Simulation summary

Compound	Space group	Case	lab value	Functional	Remark	Result
trigonal CaZn5Te6	P-31m	-	-	AM05	-	density of states within about 0.4 eV of the Fermi level 0.339 states/eV per atom; highest zone-centre vibration of the computed cell 225.0 cm⁻¹
orthorhombic ZnHg2SSe2	Cmc2_1	-	-	TM	doubtful: it includes the strain energy of another functional's geometry	energy of formation -0.30 eV per atom
rhombohedral TiMoS4	R3m	at the lattice parameters of ZrMoS4	-	rVV10	-	lowest optical phonon at the zone centre (negative if imaginary) 25.99 cm⁻¹
tetragonal AgCu2SbTe4	I-42m	under 2 GPa pressure	-	HSE06	-	volume 28.6 Å³ per atom
NbZrN	P4/nmm	-	-	r2SCAN	-	density 7.370 g/cm³; mean distance to the nearest neighbour 2.215 Å; lattice constant a 3.120 Å; lattice constant c 9.173 Å; mean distance from the Zr site to its first shell of neighbours 2.233 Å
InGa5AlP7	R3m	-	-	PBEsol	-	elastic constant C13 41.12 GPa; elastic constant C33 167.4 GPa; elastic constant C44 41.74 GPa; Poisson's ratio (Hill average) 0.256; Vickers hardness (empirical estimate) 7.186 GPa; longitudinal speed of sound in a polycrystal 6.010 km/s
orthorhombic LaAuZn2Al	Imm2	-	-	PET-OMat-S (machine-learned potential)	-	lowest optical phonon at the zone centre (negative if imaginary) 63.49 cm⁻¹
tetragonal Cd2Zn3Te5	I-4m2	-	Cd0.4Zn0.6Te (alloy, zinc blende, F-43m): optical gap 1.7 eV (film, direct; thermally evaporated, annealed at 400 C in Ar, UV-VIS-NIR spectroscopy)	HSE06	-	computed smallest direct gap 1.795 eV